Calculated properties

compound, symmetry, case, method, remark, result
4H-carborundum, -, "vanadium substituting for Si, substitutional site 2a, coordination number 4 with C ligands, mean bond length at the site 1.88 Å", DD-RSH-CAM, less sure for a partly filled d or f shell; this method missed its lab check, transition level above valence band (+1/0) 0.96 eV; transition level below conduction band (+1/0) 2.38 eV; transition level above valence band (0/-1) 1.79 eV; transition level below conduction band (0/-1) 1.55 eV
"slab model of the orthorhombic Pbcn Hf₀.₅Zr₀.₅O₂ (101) surface (free-standing, 7 cation layers)", -, "4.9 x 5.7 x 5.2 Å reference cell for hkl, interleaved Hf and Zr planes, uncovered surfaces", r2SCAN+rVV10, not checked against measurements, polar displacement of the cations relative to the anions in the film's middle (in-plane magnitude) 0.130 Å; polar displacement of the cations relative to the anions in the film's middle (out-of-plane magnitude) 0.000 Å
"aqueous cleavage of the Si-O bond of SiF-O at a corner of the cage Si4O6, whose other corners bear H (a cluster model of SiO2) by HF2⁻", -, "with 3 extra explicit water molecules and 1 M etchant, via an associative route", PBE0-D3(BJ)/SMD//B3LYP-D4, this method missed its lab check; the change with temperature is unreliable, "log10 of the Eyring rate per bond in s⁻¹ (80 °C, 1 mol/L of etchant) 5.8"
t-HfO₂ (space group P42/nmc) with 3.12% Sn on cation sites and 3.12% uncompensated V_O per O site, -, "zero stress, one Hf₃₁SnO₆₂ special quasirandom structure (SQS)", r2SCAN+rVV10, this method missed its lab check, energy relative to the polar Pca21 phase 46.5 meV per formula unit
CHNH₂* dissociation to NH₂* + CH* on Si-terminated WSi₂(112) (tetragonal phase), -, -, harmonic transition-state theory on RPBE//rev-vdW-DF2, the surface itself rearranges, "log10 of the forward rate constant in s⁻¹ (200 °C) 6.0; log10 of the forward rate constant in s⁻¹ (300 °C) 7.2; log10 of the forward rate constant in s⁻¹ (400 °C) 8.0; log10 of the backward rate constant in s⁻¹ (300 °C, per site at unit coverages) -6.8"
monoclinic HfO2, P21/c, "vanadium (V, which isn't a vacancy) on Hf's site, net spin 1 μB at charge 0 and 2 μB at charge -1", DD-r2SCAN, the host also self-traps holes; such values missed their lab check, emission width at 0 K (hole capture at charge -1) 0.53 eV
fluorine-terminated silicon (110) with one Si-F bond per top-layer atom, -, "etch step (*Si)(*SiF)2SiF + H2O(g) + H2O(g) → (*Si)(*SiF)2Si(OH) + HF(g) + H2O(g) (H2O replacing F, with a second H2O as the proton's relay), computational cell spanning 1.25 nm² in the surface plane", transition-state theory on HSE06-D3(BJ)//r2SCAN+rVV10 with a ωB97M-V cluster correction, r2SCAN+rVV10 missed its lab check on barriers; a higher saddle may lie on the way; the products lie above the transition state, "log10 of the rate constant of crossing the barrier in s⁻¹ (from the adsorbed state, 25 °C) -2.9; log10 of the rate constant of crossing the barrier in s⁻¹ (from the adsorbed state, 250 °C) 3.4; log10 of the rate constant of crossing the barrier in s⁻¹ (from the adsorbed state, 600 °C) 6.7"
(O₂)_i in a-InGaO (In:Ga = 1:2), -, "site by a void, relaxed structure for q = 0: triplet O₂, zero metal coordination on each O", HISS, "a learned potential made the glass; not checked against measurements, and a related check on crystals missed; one site in one model", transition level below conduction band (0/-2) 1.35 eV; transition level below conduction band (0/-1) 1.48 eV; transition level below conduction band (-1/-2) 1.22 eV
"hydroxylated β-Ga2O3(010), with 5.8 terminal OH and 5.8 bridging OH per nm²", -, "reaction O-GaMe2* + N2O → O-GaMe(OMe)* + N2 (oxidant's insertion; following O-H* + GaMe3 → O-GaMe2* + CH4; the grafted Ga is bonded to one O and one OH of the surface), 1.37 nm² cell", transition-state theory on HSE06-D3(BJ)//r2SCAN+rVV10, not checked against measurements, "log10 of the rate constant of crossing the barrier in s⁻¹ (from the adsorbed state, 300 °C) -7.7; log10 of the rate constant of crossing the barrier in s⁻¹ (from the adsorbed state, 400 °C) -4.6"
bcc W(110) under a thin melt-quenched SiO2 layer deposited with about 4 extra O atoms per nm², -, "film areal density 44×10¹⁴ cm⁻², averaged over 2 structural models, A = 114 Å²", LAK + Boltzmann transport, the same calculation in r2SCAN missed its lab check; a learned potential made the layer, "diffuseness 1 - p of electron scattering (share of drift momentum lost, 0 if specular) 0.618; added resistivity times thickness per surface of a thick film (averaged over current directions) 10.09 μΩ cm nm; added resistivity times thickness per surface of a thick film (current along [001]) 13.59 μΩ cm nm; added resistivity times thickness per surface of a thick film (current along [1-10]) 6.58 μΩ cm nm"
gas-phase dissociative electron attachment e⁻ + GaH2(OtBu) → GaH(OtBu)⁻ + H, -, -, ωB97M-V//ωB97X-D3(BJ), not checked against measurements, thermochemical threshold energy at 0 K 1.77 eV
amorphous Al2O3 with 7.2 OH per nm², -, "O atom (in CH2O; bonded to C, and to Al of the surface) of reacted HCHO (turned into CH3O2 (with OH from the slab, on Al)), coverage 0.90 per nm²", HSE06 ΔSCF on r2SCAN+rVV10 geometries, "not checked against measurements; one small patch, and a learned potential made the glass; the surface is metastable, as it has a lower form; other products may be lower", core-level O 1s binding-energy shift (relative to O bonded to C in gaseous HCHO) -3.11 eV
O* on Ir(111), -, -, optB88-vdW//rev-vdW-DF2, the same calculation in rev-vdW-DF2 missed its lab check, formation energy (against H2O(g) and H2(g)) 0.40 eV
reaction SiN(CH3)2* + H* → HN(CH3)2* + Si* on Si-terminated hexagonal MoSi2(10-11), -, -, optB88-vdW//rev-vdW-DF2, not checked against measurements, reaction energy (each species adsorbed separately) 0.30 eV
Si-O bond-breaking step in wet etching of SiO₂ (modeled by the Si(OH)₃-OSiH₃ cluster) by liquid water, -, "microsolvated by 3 additional waters, in pure water, associative channel", PBE0-D3(BJ)/SMD//B3LYP-D4, this method missed its lab check, "Gibbs energy of the reactant complex relative to the separated reactants (25 °C) 5.3 kJ/mol; Gibbs energy of the first intermediate relative to the separated reactants (adduct, 25 °C) 55.7 kJ/mol; Gibbs energy of the second intermediate relative to the separated reactants (adduct, 25 °C) 79.7 kJ/mol; Gibbs energy of the third intermediate relative to the separated reactants (adduct, 25 °C) 74.1 kJ/mol; Gibbs energy of the fourth transition state relative to the separated reactants (Si-O breaks, 25 °C) 78.5 kJ/mol; Gibbs energy of the product complex relative to the separated reactants (25 °C) 20.0 kJ/mol"
gas-phase reaction SiH2I2 → SiH2I + I, -, -, CCSD(T)//PBE0-D3(BJ), -, bond dissociation enthalpy at 298 K 296.9 kJ/mol
low-density amorphous InGaZnO₄ (5.24 g/cm³), -, "Ga atom (with a share of the trapped electrons; neighbours O at 1.84, 1.87 and 1.99 Å; nearest metal Ga at 2.57 Å; 1.45 Å from the defect) at an O vacancy (charge 0; the missing O was bonded to 2 Ga and 1 Zn; nearest metals Ga at 1.4 Å, Ga at 1.6 Å, Zn at 2.2 Å, Ga at 3.3 Å and In at 3.3 Å)", DFT-r2SCAN, not checked against measurements; a learned potential made the glass; with the core hole its sign may differ, initial-state Ga 1s binding-energy shift (relative to its element's mean in the defect-free film) 0.27 eV; initial-state Ga 1s binding-energy shift (relative to the same atom without the defect) 0.35 eV
gas-phase reaction InCpCl2 → InCl2 + Cp, -, -, ωB97M(2)//PBE0-D3(BJ), not checked against measurements, bond dissociation enthalpy at 298 K 225.9 kJ/mol
isolated neutral V–Ga diatomic system, -, "most stable electronic state found, E = 0 for the dissociated atoms", scalar-relativistic LDA, not checked against measurements, interaction energy (0.25 Å apart) 7714.3 eV; interaction energy (0.3 Å apart) 4992.9 eV; interaction energy (0.35 Å apart) 3417.5 eV; interaction energy (0.4 Å apart) 2433.1 eV; interaction energy (0.45 Å apart) 1692.5 eV; interaction energy (0.5 Å apart) 1193.4 eV
an isolated pair of neutral He and Os atoms, -, "lowest electronic state found, head-on collision, by centre-of-mass energy", scalar-relativistic PBE0, not checked against measurements, distance of closest approach (at 300 eV) 0.4737 Å; distance of closest approach (at 1000 eV) 0.3002 Å; distance of closest approach (at 3000 eV) 0.1841 Å
Si-O bond breaking by HF(aq) in SiO₂ modeled as a Si(OH)₃-OSiH₃ cluster, -, "1 further explicit water, etchant at 1 mol/L, associative path", PBE0-D3(BJ)/SMD//B3LYP-D4, this method missed its lab check, "Gibbs energy barrier at 25 °C (largest rise from the reactants or any minimum reached first) 76.4 kJ/mol; log10 of the Eyring rate per bond in s⁻¹ (25 °C, 1 mol/L of etchant) -0.6"
an isolated pair of neutral Mo and Cs atoms, -, "lowest electronic state found, classical scattering by the repulsive part of the potential, by centre-of-mass energy", scalar-relativistic PBE0, not checked against measurements, momentum-transfer cross section (at 100 eV) 5.67 Å²; momentum-transfer cross section (at 300 eV) 3.59 Å²; momentum-transfer cross section (at 1000 eV) 1.96 Å²; momentum-transfer cross section (at 3000 eV) 1.06 Å²
"monoclinic HfO₂, space group P21/c, doped with cadmium (3.12% of cation sites) and containing 1.56% compensating oxygen vacancies", -, "zero stress, one Hf₃₁CdO₆₃ special quasirandom structure (SQS)", DFT-PBEsol, not checked against measurements, shortest edge of the pseudocubic cell 5.106 Å; middle edge of the pseudocubic cell 5.178 Å; longest edge of the pseudocubic cell 5.282 Å
B-doped wurtzite GaN with B on 4.17% of cation sites, -, "(0001)-oriented film at 0% biaxial strain, single Ga₄₆B₂N₄₈ special quasirandom structure, monodomain", r2SCAN+rVV10, -, clamped-ion piezoelectric constant e33 -0.86 C/m²; internal-strain part of the piezoelectric constant e33 1.60 C/m²; clamped-ion elastic constant C33 479 GPa
wurtzite aluminium nitride, -, "Ge substituting for N (GeN), charge +2, spin 3/2, about C3v symmetry, nucleus: Ge with 4 Al at 2.40 to 2.44 Å, part of the defect and with the most spin", DFT-HSE06, the isotropic part lacks core polarization, isotropic ⁷³Ge hyperfine coupling a 5.13 MHz; axial ⁷³Ge hyperfine coupling b (A∥ = a + 2b) 0.32 MHz
gas-phase reaction Si(CH3)2(N(CH3)2)2 + SiF(OSiH3)3 → SiF(CH3)2(N(CH3)2) + Si(OSiH3)3(N(CH3)2), -, second reactant: a molecular model of a fluoride; surface modeled: silica, PBE0-D3(BJ)//ωB97X-D3(BJ), not checked against measurements, reaction enthalpy at 298 K -16.0 kJ/mol
hafnium(IV) silicate, I4₁/amd, "vacancy–H complex (V_Si–Hᵢ), charge -3, atom: O with 2 Hf at 1.92 to 2.01 Å, 1.7 Å from the defect", r2SCAN ΔSCF, such values missed their lab check, core-level O 1s binding-energy shift (relative to the perfect crystal) -3.25 eV; initial-state part of the O 1s shift (relative to the perfect crystal) -2.68 eV; final-state (screening) part of the O 1s shift (relative to the perfect crystal) -0.57 eV
surface reaction Mo(OH)Cl₄* + H* ⟶ MoCl₄* + H₂O* on the Mo(111) slab, -, -, rev-vdW-DF2, this method puts whole depositions too far uphill, reaction energy (each species adsorbed separately) 1.21 eV
CH₃NHCH(ads) → CH₃NHC(ads) + H(ads) on Ni-terminated δ-Ni₂Si(100) (axes b < a < c), -, -, harmonic transition-state theory on rev-vdW-DF2, this method missed its lab check on barriers, "log10 of the forward rate constant in s⁻¹ (200 °C) 7.5; log10 of the forward rate constant in s⁻¹ (300 °C) 8.6; log10 of the forward rate constant in s⁻¹ (400 °C) 9.5; log10 of the backward rate constant in s⁻¹ (300 °C, per site at unit coverages) 10.5"
N-for-O substitution in amorphous In-Zn oxide with 1 In to every 3 Zn, -, "O site originally coordinated by three Zn (1.93, 1.96, 2.19 Å) and one In (2.17 Å)", DFT-HSE06, "a learned potential made the glass; not checked against measurements, and a related check on crystals missed; one site in one model", "reaction energy of filling the O vacancy (negative if favourable) (from ½N2, charge 0 when empty and -1 when filled, Fermi level at the conduction band minimum) 0.18 eV; reaction energy of filling the O vacancy (negative if favourable) (from ½N2, charge +2 when empty and -1 when filled, Fermi level at the conduction band minimum) 0.89 eV"
Pca2₁ Hf₀.₅Zr₀.₅O₂ with 6.25% Ti on the cation sites, -, "(001) film, -3% epitaxial strain, one Hf₁₅Zr₁₅Ti₂O₆₄ SQS supercell", r2SCAN+rVV10, -, mean Bader charge of Ti 2.35 e; mean Bader charge of Hf 2.72 e; mean Bader charge of Zr 2.68 e; mean Bader charge of O -1.34 e
Cl-terminated Si₀.₅Ge₀.₅(100)-(2×1) with one Cl per dimer atom, -, "etch step (*Ge)SiCl3 → *GeCl + SiCl2(g) (SiCl2 leaving; once the site has reacted with 2 Cl2), at the Si that starts bonded to Cl at 2.07, Cl at 2.07, Cl at 2.08, Cl at 2.69 and Ge at 2.55 Å, whose 2.07 Å bond breaks, whose 2.55 Å bond breaks, 1.22 nm² cell", RPBE//r2SCAN+rVV10, not checked against measurements; includes the strain of a crowded layer; may include the relief of strain in an etched pit; one random arrangement of the alloy; other bonds change too, "reaction energy (to the adsorbed products, before desorption) 0.23 eV"